- Co substituting for Ti at the coincidence interface of C54 TiSi2(001) with Si-terminated 3C-SiC(111), substituting for Ti 1.6 Å from the interface plane, one solute atom per 0.59 nm², matched at 3:7 surface cells, rotated by 10.7°, SiC strained by 1.6% and 1%, with a the shortest axis and c the longest: r²SCAN (remark: not checked against measurements; an idealized interface, with no sites tried inside the SiC) E_seg vs. substitutional solute in bulk TiSi2 (E_seg < 0: segregation favored) -0.95 eV